Calculated properties

Within optB88-vdW, YAlGa₂N₄ (R3m) (with the lattice vectors of YScGa₂N₄) is found to have a m_e* of 0.28 m₀.
Within PBE+D3(BJ), AlP (R-3m) is found to have a m_e* of 0.21 m₀.
BaPbSn2O6 (Amm2) was studied in PBE+D3(BJ), where its m_e* equals 0.24 m₀.
ordered AgCl₀.₈Br₀.₂ (I4/mmm) was studied in PBE+D3(BJ), where its m_e* equals 0.25 m₀.
AuBiS2 (P-6m2) was studied in GGA-PBE, where its m_e* equals 0.42 m₀.
Within GGA-PBEsol, SnSi₅C₆ (R3) (ε_biax = +1.6% in the (0001) plane, all other strains zero) (remark: doubtful) is found to have a m_e* of 0.34 m₀.
Within revPBE, GeSi2O6 (C222) is found to have a m_e* of 0.55 m₀.
Within r²SCAN, ordered YIn₀.₅Ga₀.₅S₃ (P-6m2) is found to have a m_e* of 0.21 m₀.